Formula & Case & Theory & Remark & Result \\
\hline
amorphous indium zinc oxide with an atomic In:Zn ratio of 1:3 & Zn atom (bonded to 4 O at 1.94 to 2.17 Å), defect-free quenched configuration #5 & r2SCAN meta-GGA & such values missed their lab check; a learned potential made the glass & quadrupole coupling C_Q of ⁶⁷Zn 26.6 MHz; field-gradient asymmetry η 0.25 \\
low-density a-InGaZnO$_4$ (ρ = 5.53 g/cm³) & Zn atom (bonded to 4 O; 3.32 Å from the defect) at an O vacancy with one H 2.7 Å away (charge -1; as H on metal; the missing O was bonded to 1 Ga and 2 Zn; the metals nearest to the vacant site are Ga at 1.4 Å, Zn at 1.8 Å, Ga at 2.9 Å, Zn at 3.4 Å and Ga at 3.7 Å) & HSE06 on r²SCAN geometries & such values missed their lab check; a learned potential made the glass; metals trap two of the electrons, and in HSE06 such forms are almost never as stable as charge +1; the sign means little, as η is near 1 & quadrupole coupling C_Q of ⁶⁷Zn 15.7 MHz \\
amorphous Ga-Zn oxide (Ga:Zn = 5:1) & Zn atom (bonded to 4 O; 3.67 Å from the defect) at interstitial H (charge -1; as H on metal; nearest metals Ga at 1.7 Å, Ga at 1.8 Å, Ga at 2.8 Å, Ga at 3.0 Å and Ga at 3.6 Å) & LAK on r²SCAN geometries & such values missed their lab check; a learned potential made the glass; usually not the lowest form at this charge; includes a lasting rearrangement of the glass & quadrupole coupling C_Q of ⁶⁷Zn -13.2 MHz \\
amorphous indium zinc oxide with an atomic In:Zn ratio of 1:5 & Zn atom (bonded to 4 O; 3.42 Å from the defect) at an O vacancy (charge +2; the missing O was bonded to 4 Zn; nearest metals Zn at 1.9 Å, Zn at 2.0 Å, Zn at 2.1 Å, Zn at 2.9 Å and Zn at 3.3 Å) & HSE06 on r²SCAN geometries & such values missed their lab check; a learned potential made the glass & quadrupole coupling C_Q of ⁶⁷Zn 12.5 MHz \\
amorphous gallium zinc oxide with an atomic Ga:Zn ratio of 1:2 & Zn atom (bonded to 4 O; to 5 O without the defect; 3.87 Å from the defect) at interstitial H (charge -1; as a hydroxyl; nearest metals Zn at 2.3 Å, Zn at 2.4 Å, Zn at 2.6 Å, Zn at 2.7 Å and Ga at 3.0 Å) & HSE06 on r²SCAN geometries & such values missed their lab check; a learned potential made the glass; metals trap two of the electrons, and in HSE06 such forms are almost never as stable as charge +1; includes a lasting rearrangement of the glass & quadrupole coupling C_Q of ⁶⁷Zn 33.3 MHz \\
amorphous mixed oxide of indium, gallium and zinc in the atomic proportions 5:1:3 & Zn atom (bonded to 4 O; 3.35 Å from the defect) at interstitial H (charge -1; as H on metal; nearest metals In at 1.8 Å, In at 1.9 Å, Zn at 2.8 Å, Ga at 2.9 Å and Zn at 3.2 Å) & LAK on r²SCAN geometries & such values missed their lab check; a learned potential made the glass; usually not the lowest form at this charge & quadrupole coupling C_Q of ⁶⁷Zn -29.2 MHz \\
amorphous In-Ga-Zn oxide (In:Ga:Zn = 1:3:2) & Zn atom (bonded to 5 O; 3.56 Å from the defect) at an O vacancy (charge 0; the missing O was bonded to 1 In, 2 Ga and 1 Zn; nearest metals In at 1.6 Å, Ga at 2.0 Å, Zn at 2.1 Å, Ga at 2.2 Å and Zn at 3.6 Å) & LAK on r²SCAN geometries & such values missed their lab check; a learned potential made the glass & quadrupole coupling C_Q of ⁶⁷Zn -18.2 MHz \\
amorphous mixed oxide of indium, gallium and zinc in the atomic proportions 2:1:1 & Zn atom (bonded to 4 O; 3.92 Å from the defect) at interstitial H (charge -1; as H on metal; nearest metals In at 1.8 Å, Ga at 1.9 Å, Ga at 2.7 Å, Ga at 3.2 Å and In at 3.2 Å) & r2SCAN meta-GGA & such values missed their lab check; a learned potential made the glass; the structure isn't a minimum in HSE06; usually not the lowest form at this charge; includes a lasting rearrangement of the glass & quadrupole coupling C_Q of ⁶⁷Zn -22.0 MHz; field-gradient asymmetry η 0.87 \\